Calculated properties

| crystal | symmetry | system | theory | electronic DOS in a window of about ±0.2 eV centered on the Fermi energy [states/eV per atom] |
|---|---|---|---|---|
| YPtSn(10-10) surface | P-62m | 19.3 Å thin film | DFT (LDA) | 0.476 |
| Nb$_2$Si | I4/mcm | - | DFT-PBEsol | 0.694 |
| Ba5CaMg4 | P4/mmm | (110) surface, 12.2 Å film | DFT-r2SCAN | 1.129 |
| PdNiSn4 | P4/mmm | (101) surface, 11.0 Å film | DFT-r2SCAN | 0.476 |